* F2O (Imm2): BSE on r²SCAN linear dichroism at the F 1s absorption edge 10.90 Mb, energy of the first F K-edge peak below the conduction band minimum (BSE) 8.3 eV
* F3N (I-43m): BSE on r²SCAN linear dichroism at the F 1s absorption edge 0.00 Mb, energy of the first F K-edge peak below the conduction band minimum (BSE) 8.8 eV
* F3NO (R3m): BSE on r²SCAN linear dichroism at the F 1s absorption edge 3.23 Mb, energy of the first F K-edge peak below the conduction band minimum (BSE) 7.6 eV